Q: What does PET-MAD-S 1.6 (machine-learned potential) give for Ca2Pt2Cd (Immm)?
A: The lowest zone-center optical phonon frequency (negative if imaginary) is 67.18 1/cm.

Q: What does MACE-MPA-0 (machine-learned potential) give for Zn5CuPt2 (I4/mmm)?
A: The lowest zone-center optical phonon frequency (negative if imaginary) is 63.24 1/cm.

Task: estimate the DFT (PBEsol) result for AlIn2P2N (P3m1).
Answer: lowest zone-center optical phonon frequency (negative if imaginary) 44.13 1/cm

Q: What does r2SCAN meta-GGA give for CsRbLi2SnSe4 (P2)?
A: The lowest zone-center optical phonon frequency (negative if imaginary) is 28.12 1/cm.

Q: What does PET-OMat-S (machine-learned potential) give for CdN6 (C2)?
A: The lowest zone-center optical phonon frequency (negative if imaginary) is 54.80 1/cm.

Task: estimate the r2SCAN+rVV10 result for PbSb2Te4 (R-3m).
Answer: lowest zone-center optical phonon frequency (negative if imaginary) 33.08 1/cm

Q: What does r2SCAN meta-GGA give for Ta2O5 (Cmmm)?
A: The lowest zone-center optical phonon frequency (negative if imaginary) is -33.77 1/cm.

Q: What does PET-OMat-S (machine-learned potential) give for PbCoFeTa (F-43m)?
A: The lowest zone-center optical phonon frequency (negative if imaginary) is 114.4 1/cm.